Calculated properties

Crystal	Case	Theory	Remark	ΔΔE_ads vs. clean surface (positive = weaker binding) [eV]
NH2 on Rh(211) precovered with C5HF6O2 (hfac) at 1.7 per nm²	1.78 nm² cell, hfac: hexafluoroacetylacetonate	optB88-vdW//rev-vdW-DF2	the same calculation in rev-vdW-DF2 missed its lab check on clean surfaces; the layer has a lower arrangement that the search missed; the search may have missed a lower arrangement of the layer; the clean surface's cell may differ in width	-0.10
atomic N adsorbed on Ru(0001) precovered with 1.3 dmbd per nm²	1.59 nm² cell, dmbd: 2,3-dimethylbutadiene	r2SCAN+rVV10//rev-vdW-DF2	the same calculation in rev-vdW-DF2 missed its lab check on clean surfaces; the clean surface's cell may differ in width	-0.04
HCOO on Ir(111) precovered with C5HF6O2 (hfac) at 1.9 per nm²	1.61 nm² cell, hfac: hexafluoroacetylacetonate	optB88-vdW//rev-vdW-DF2	the same calculation in rev-vdW-DF2 missed its lab check on clean surfaces; the clean surface's cell may differ in width	-0.08
NO adsorbed on the Mo(110) surface with 2.3 preadsorbed EtCp ligands per nm²	slab cell with a surface area of 1.75 nm²	RPBE//rev-vdW-DF2	the same calculation in rev-vdW-DF2 missed its lab check on clean surfaces; the clean surface's cell may differ in width	0.23